Simulation summary

chalcopyrite magnesium germanium diphosphide, Ag_Ge, 12.5% Ag doping | PBEsol+SOC (remark: doubtful: the moment doesn't fit the electron count, so bands are partly filled on this k-mesh) | net spin magnetic moment per cell: 0.885 μ_B | maximum local spin moment: 0.081 μ_B | maximum absolute site-resolved orbital moment m_orb: 0.007 μ_B
K2NaGaI4 [P2/m], Se_I (next to 2 Ga, 3 K and 1 Na), 25% Se doping | r2SCAN (remark: doubtful) | net spin magnetic moment per cell: 0.200 μ_B | maximum local spin moment: 0.067 μ_B